First-principles data

[HSE06 on r²SCAN geometries] amorphous InGaZnO4, O atom (of a hydroxyl; neighbours Zn at 1.99 Å (which has 4 O), Zn at 2.00 Å (4 O), In at 2.32 Å (4 O); H at 0.972 Å; 0.97 Å from the defect) at interstitial H (charge -1; as a hydroxyl; nearest metals Zn at 2.3 Å, Zn at 2.5 Å, Zn at 2.6 Å, In at 2.7 Å and Ga at 3.3 Å) (remark: such values missed their lab check; a learned potential made the glass; it may ionize in a larger cell; metals trap two of the electrons, and in HSE06 such forms are almost never as stable as charge +1): quadrupole coupling C_Q of ¹⁷O = -6.32 MHz, field-gradient asymmetry η = 0.57
[LAK on r²SCAN geometries] amorphous InGaO_x (In/Ga = 2/1), O atom (bonded to 1 In and 2 Ga; 2.85 Å from the defect) at an O vacancy holding one H (charge +1; as H on metal; the missing O was bonded to 1 In and 2 Ga; nearest metals Ga at 2.1 Å, Ga at 2.5 Å, In at 3.1 Å, Ga at 3.2 Å and Ga at 3.6 Å) (remark: such values missed their lab check; a learned potential made the glass): quadrupole coupling C_Q of ¹⁷O = 5.24 MHz
[HSE06 on r²SCAN geometries] amorphous In-Ga-Zn oxide (In:Ga:Zn = 1:3:2), O atom (bonded to 2 Ga and 2 Zn at 1.86 to 2.13 Å), defect-free, quenched sample 5 (remark: such values missed their lab check; a learned potential made the glass): quadrupole coupling C_Q of ¹⁷O = -2.53 MHz
[r²SCAN] amorphous oxide with a metal composition of In:Ga:Zn = 1:4:1, O atom (bonded to 2 Ga and 1 Zn; 2.90 Å from the defect) at interstitial H (charge +1; as a hydroxyl; nearest metals Ga at 2.4 Å, Ga at 2.6 Å, In at 2.6 Å, Ga at 2.8 Å and Ga at 2.9 Å) (remark: such values missed their lab check; a learned potential made the glass; includes a lasting rearrangement of the glass): quadrupole coupling C_Q of ¹⁷O = 4.63 MHz, field-gradient asymmetry η = 0.47